orthorhombic GaSiAs (Imm2, orthorhombic) | HSE06 | calculated band gap: 1.51 eV
triclinic Cu₂InAlSe₂S₂ (P1, triclinic) | r²SCAN | shear modulus: 29 GPa | Young's modulus: 77 GPa
orthorhombic HfMnGe (Pnma, orthorhombic) | r²SCAN | density: 10.27 g/cm³ | energy above competing phases: 9 meV/atom | cohesive energy: 5.11 eV/atom | states at Fermi level: 0.26 per eV per atom
TaRhGe (Pnma) | r²SCAN | volume: 15.2 Å³/atom